crystal  symmetry  system  expt.  theory  remark  result
hexagonal zinc selenide  -  Ta$_\text{Zn}$, 1 in 24  undoped ZnSe (wurtzite, P63mc): band gap = 2.83 eV (300 K, direct)  DFT-PBEsol  doubtful: the moment doesn't fit the electron count, so bands are partly filled on this k-mesh  calculated largest energy gap near the Fermi level 1.363 eV; calculated occupied-unoccupied gap 0.000 eV
TlSbO4  Cmmm  (010) surface, 10.8 Å film  -  HSEsol  -  calculated E$_g$ 1.45 eV
Ti4GaC2S  P-6m2  Hg substituting for Ga, 1 in 4  -  vdW-DF2  doubtful: it includes the strain energy of another functional's geometry  substitution energy 0.54 eV
Al4 Co1 Rh1 Ru2  #166  neutral Vac$_\text{Co}$, 32-atom cell, from the pure elements  -  PET-OMat-S (machine-learned potential)  -  formation enthalpy 1.71 eV
Al1 Cl4 Hg2 In1  #8  -  -  DSH+SOC  -  calculated largest energy gap near the Fermi level 1.681 eV; calculated occupied-unoccupied gap 1.681 eV
(110)-oriented Al3 La1 Sc2 surface  #123  4.9 Å film  -  DFT (r2SCAN)  -  average nearest-neighbour interatomic distance 2.966 angstrom; film thickness (nucleus to nucleus) 3.277 angstrom; shortest interatomic distance 2.880 angstrom
(11$\bar{2}$0)-oriented Ba2 Cd1 O2 S2 Zn1 surface  #156  10.2 Å film  -  DFT (r2SCAN)  -  EA 1.90 eV
scandium monosilicide  #62  Ga$_\text{Si}$, 1 in 16  -  GAM  -  density of states within about 0.4 eV of the Fermi energy 0.497 states/eV per atom